Computed values

1. PbGeS2 (space group Pmc21): r2SCAN+rVV10 density 6.17 g/cm³, energy above competing phases 36 meV/atom, cohesive energy 3.79 eV/atom
2. Mn2As3O6Cl (space group P2/c): r2SCAN+U+rVV10 density 4.12 g/cm³, energy above competing phases -15 meV/atom
3. Ag2NiMnO4 (space group P2/m): r2SCAN+U density 6.93 g/cm³, energy above competing phases -52 meV/atom
4. norsethite barium magnesium carbonate (space group R-3c): r2SCAN+rVV10 density 3.90 g/cm³, energy above competing phases 1 meV/atom, cohesive energy 6.03 eV/atom [measured: BaMg(CO3)2 (norsethite): density = 3.84 g/cm³]
5. Li3Sb (space group Fm-3m): r2SCAN+rVV10 density 3.41 g/cm³, energy above competing phases -76 meV/atom, cohesive energy 2.64 eV/atom [measured: density = 3.29 g/cm³ (β)]
6. Ca16RhSi7O32 (space group Cm): DFT (r2SCAN) density 3.11 g/cm³, cohesive energy 6.05 eV/atom
7. LiPH2S2 (space group C2/m): r2SCAN+D4 density 1.74 g/cm³, energy above competing phases 22 meV/atom
8. CdAl10O16 (space group R3m): DFT (r2SCAN) density 4.11 g/cm³, energy above competing phases 49 meV/atom, cohesive energy 6.16 eV/atom
9. Gd2Al3Si4 (space group Cmce): DFT (r2SCAN) density 5.10 g/cm³, energy above competing phases 68 meV/atom, cohesive energy 4.55 eV/atom, states at Fermi level 0.32 per eV per atom
10. K2NiF4-type Sr2CoO4: DFT (r2SCAN) density 5.54 g/cm³, energy above competing phases 18 meV/atom, cohesive energy 5.11 eV/atom, states at Fermi level 0.29 per eV per atom
11. Sc2Co2Al (space group Immm): DFT (r2SCAN) density 4.91 g/cm³, energy above competing phases 37 meV/atom, cohesive energy 4.59 eV/atom, states at Fermi level 0.57 per eV per atom
12. La4ON3 (space group Cmmm): DFT (r2SCAN) density 7.00 g/cm³, energy above competing phases -1 meV/atom, cohesive energy 6.09 eV/atom, states at Fermi level 0.20 per eV per atom
13. dipotassium tellurate (space group P21/c): DFT (r2SCAN) density 3.28 g/cm³, energy above competing phases 50 meV/atom, cohesive energy 3.70 eV/atom
14. Ni7Ir3 (space group C2/m): DFT (r2SCAN) density 13.83 g/cm³, energy above competing phases 50 meV/atom, cohesive energy 5.36 eV/atom, states at Fermi level 1.22 per eV per atom
15. Sc5SbS4 (space group Immm): DFT (r2SCAN) density 4.10 g/cm³, energy above competing phases 81 meV/atom, cohesive energy 5.30 eV/atom, states at Fermi level 0.50 per eV per atom
16. BaIrO2 (space group Cmcm): DFT (r2SCAN) density 8.69 g/cm³, energy above competing phases 112 meV/atom, cohesive energy 5.47 eV/atom, states at Fermi level 0.23 per eV per atom
17. Y3MgZn4 (space group P4/mmm): DFT (r2SCAN) density 5.37 g/cm³, energy above competing phases 74 meV/atom, cohesive energy 2.81 eV/atom, states at Fermi level 0.62 per eV per atom
18. RaGd2O4 (space group Pnma): DFT (r2SCAN) density 8.60 g/cm³, energy above competing phases -6 meV/atom, cohesive energy 6.39 eV/atom
19. ferroelectric perovskite cadmium titanium oxide (space group Pna21): DFT (r2SCAN) density 6.27 g/cm³, energy above competing phases 26 meV/atom, cohesive energy 5.38 eV/atom [measured: CdTiO3 (orthorhombic, Pnma): density = 6.5 g/cm³ (298 K)]
20. zb-chromium arsenide: r2SCAN+rVV10 density 4.75 g/cm³, cohesive energy 3.37 eV/atom, states at Fermi level 0.382 per eV per atom [measured: CrAs (B31 (MnP type), Pnma): density = 6.81 g/cm³]
21. HgGa2Se2 (space group R-3m): r2SCAN+D4 density 6.18 g/cm³
22. NiOsSb6 (space group C2/m): r2SCAN+rVV10 density 8.32 g/cm³, energy above competing phases -24 meV/atom, cohesive energy 3.91 eV/atom, states at Fermi level 0.01 per eV per atom
23. Ba16Mn7CrO32 (space group C2/m): r2SCAN+U density 6.31 g/cm³, energy above competing phases 32 meV/atom
24. scheelite zirconium germanate: DFT (r2SCAN) density 6.00 g/cm³, energy above competing phases -12 meV/atom, cohesive energy 6.26 eV/atom
25. Ca3Co16GaO32 (space group P1): r2SCAN+U density 4.71 g/cm³, energy above competing phases 85 meV/atom
26. ZrAsTe (space group Immm): hybrid DFT (HSE06) density 6.90 g/cm³, energy above competing phases -11 meV/atom
27. LuAP (LuAP): r2SCAN+rVV10 density 8.43 g/cm³, energy above competing phases -7 meV/atom, cohesive energy 7.06 eV/atom [measured: density = 8.3 g/cm³ (perovskite, single crystal, Ce-activated)]
28. Sc4Te4Se (space group C2/m): r2SCAN+rVV10 density 5.44 g/cm³, energy above competing phases 34 meV/atom, cohesive energy 4.78 eV/atom, states at Fermi level 0.44 per eV per atom
29. SrSmAlO4 (space group Cmcm): DFT (r2SCAN) density 6.43 g/cm³, energy above competing phases 20 meV/atom
30. Sc5Ge3 (space group P63/mcm): r2SCAN+rVV10 density 4.61 g/cm³, energy above competing phases -111 meV/atom, cohesive energy 5.10 eV/atom, states at Fermi level 0.54 per eV per atom
31. BaAl2Se4 (space group Cccm): r2SCAN+rVV10 density 4.20 g/cm³, energy above competing phases -57 meV/atom, cohesive energy 4.45 eV/atom [measured: BaAl2Se4 (P4/nnc): density = 4.18 g/cm³ (directly measured density)]
32. La2SnI8 (space group C2/m): r2SCAN+rVV10 density 5.22 g/cm³, energy above competing phases 25 meV/atom, cohesive energy 3.55 eV/atom